r2SCAN on HSE06 geometries predicts that substitutional tin on the silicon site adjacent to substitutional germanium on the silicon site in quartz (SiO2) (#154) (charge -1, spin 1/2, about C1 symmetry, nucleus: O with 1 Si at 1.59 Å and 1 Sn at 1.97 Å, 1.97 Å from the atom with the most spin) (remark: a lower, rearranged state exists; in a test radical the isotropic part was over 25% off the all-electron value) has an isotropic hyperfine interaction with the oxygen-17 nucleus of -38.8 MHz and an axial component of the ¹⁷O hyperfine tensor, (A∥ − A_iso)/2 of -5.73 MHz.